DFT results

| compound | symmetry | functional | result |
|---|---|---|---|
| calcium indium chromium oxide (CaInCr2O8) | I-4m2, No. 119 | r²SCAN+U | ab-plane hole mass 10 m0; c-axis hole mass m_h,c 10 m0 |
| Rb2NpSi3O9 | P6_3/m, No. 176 | r2SCAN | N_v at 300 K 1.5e+21 cm⁻³; ΔE to next VB (same spin) 0.00 eV; absolute VBM↑–VBM↓ separation 2.10 eV |
| actinium platinum gallium silicide (Ac2Pt3GaSi4) | P-4m2, No. 115 | r2SCAN | C_abs/V of a small sphere in water (400–700 nm) 17 μm²/μm³; C_abs/V of a small sphere in water (700–1350 nm) 7.3 μm²/μm³ |
| Er-Pt-Ga compound Er3Pt2Ga9 | Immm, No. 71 | r2SCAN | Im ε_inter at ħω = 0.5 eV 34; Im ε_inter at ħω = 0.75 eV 28; Im ε_inter at ħω = 1 eV 32; Im ε_inter at ħω = 1.25 eV 32; Im ε_inter at ħω = 1.5 eV 28; Im ε_inter at ħω = 2 eV 25 |